crystal  symmetry  functional  bulk modulus [GPa]
Bi3GaO6  P2_1/c  r²SCAN  140
CsRbAuP  Ama2  PET-OMat-S+D3(BJ) (machine-learned potential)  21
Be4ZnCd3S2Te6  Fmm2  MACE-MPA-0 (machine-learned potential)  52
MgZrSb2  P-3m1  PET-OMat-S (machine-learned potential)  60
Pd2Ag5  C2/m  PET-OMat-S (machine-learned potential)  107
La3Pd2Pt2Ga4  Immm  r²SCAN  92
CaZr4Zn5  P4/mmm  GGA-PBEsol  93
Ca2MgRh2  C2/m  GGA-PBEsol  69
Na3TeH  Pm-3m  rVV10  25
silver antimony disulfide  P2/c  PET-OMAD-S (machine-learned potential)  50
SiGeS4  P2_1  r2SCAN+D3(BJ)  18
Mn2Fe2Co  R-3m  MACE-MPA-0 (machine-learned potential)  159
LaYSn2  Pm  HSE  65
Ag2In2S3Te  C2  GGA-PBEsol  56
Ca3PBr3  Pm-3m  r²SCAN  40
CuHgInTe3  Cm  GGA-PBEsol  47